DFT results

[DFT (r2SCAN)] LiY2PtO6 (P21/c): modulus of the Pt atomic spin moment with SO coupling = 0.19 μB
[DFT (r2SCAN)] PaLi5S5 (C2/m): Li–S nearest-neighbor distance = 2.43 Å, Pa–S nearest-neighbor distance = 2.60 Å
[r2SCAN+rVV10] Cs2AgScCl6 (Fm-3m): Sc–Cl nearest-neighbor distance = 2.49 Å, Ag–Cl nearest-neighbor distance = 2.70 Å, Cs–Cl nearest-neighbor distance = 3.67 Å
[DFT (r2SCAN)] GaY4C2S (P-6m2): magnetization M = 0.0 μB per atom
[DFT (r2SCAN)] AuPtMg6 (R-3m): ε1 at 633 nm = 2.3, imaginary relative permittivity (2nk) at 633 nm = 24
[DFT (r2SCAN)] In3Ag4Sc2 (P-3m1): small-sphere absorption in water over the 400–700 nm range = 16 μm²/μm³, small-sphere absorption in water over the 700–1350 nm range = 4.4 μm²/μm³
[r2SCAN+rVV10] Cs2K2HgAs2 (R-3m): abs(CQ) for K = 4.17 MHz, maximum potassium nuclear quadrupole resonance (NQR) frequency = 2.08 MHz, main component Vzz of the EFG tensor at As = 14.0 ×10²¹ V/m², EFG asymmetry (As) = 0.00, abs(CQ) for As = 105 MHz, maximum arsenic nuclear quadrupole resonance (NQR) frequency = 52.7 MHz
[r2SCAN+rVV10] C21H10BrClMnNO4 (P-1): average N Bader charge = -1.28 e, average H Bader charge = 0.09 e, average Mn Bader charge = 1.22 e, average C Bader charge = 0.23 e, average O Bader charge = -1.19 e, average Br Bader charge = -0.58 e
[DFT (r2SCAN)] CdK2CsBr5 (I4/mcm): non-SOC r2SCAN band gap = 3.38 eV
[DFT (r2SCAN)] Ru3CoLa2 (R-3m) (remark: elastically unstable): C11 = 154 GPa, C12 = 154 GPa, C13 = 95.4 GPa, C33 = 169 GPa, C44 = 20.8 GPa, C14 = 6.1 GPa
[r2SCAN+rVV10 shifted to the HSE06 gap] C9H16N2O3 (P-1): long-wavelength refractive index = 1.61, high-frequency dielectric constant = 2.58, n at 589 nm = 1.62, birefringence Δn at long wavelengths = 0.155, birefringence (λ = 589 nm) = 0.166, νd = 52
[r2SCAN+U+rVV10] SnCrCsCl6 (P312): Cr–Cl nearest-neighbor distance = 2.37 Å, Sn–Cl nearest-neighbor distance = 2.82 Å, Cs–Cl nearest-neighbor distance = 3.42 Å